DFT results

Calculations on a (100)-oriented surface of orthorhombic PtSi2Ta in No. 31 (d_slab = 7.0 Å) with revPBE yield an ionization energy of 4.5 eV. Calculations on neutral antisite molybdenum on the selenium sublattice (Mo_Se) (site 1 of 2) in trigonal Mo2SSe2Te in No. 156 (24 atoms per supercell, pure elements as reference) with rev-vdW-DF2 yield an energy of formation of 4.6 eV. Calculations on a (11-20)-oriented surface of trigonal AlGaInP3 in No. 156 (d_slab = 8.0 Å) with PBE0@PBE yield a calculated energy gap of 2.8 eV. With PET-OMAD-S (machine-learned potential), we obtain for a neutral Nb vacancy in HfZrNbN3 in I4mm (30-atom cell, from the pure elements) an energy of formation of 0.5 eV. Calculations on a neutral tungsten monovacancy (V_W) (site 4 of 4) in monoclinic GeSiW in No. 6 (24 atoms per supercell, pure elements as reference) with SevenNet-0 (machine-learned potential) yield an energy of formation of 1.3 eV. Calculations on the (11-20) surface of MgMnMo2N4 in P-3m1 (7.1 Å film) with HSE03 yield a calculated energy gap of 0.0 eV. With rev-vdW-DF2, we obtain for HfZr2S6 in C2/m a calculated minimum direct band gap of 0.885 eV. With optB86b-vdW, we obtain for a (0001)-oriented surface of corundum-type Ga2O3 (d_slab = 9.0 Å) a calculated energy gap of 2.9 eV. Experiment gives bulk Ga2O3 (α, corundum, R-3c) a band gap of 5.1 eV.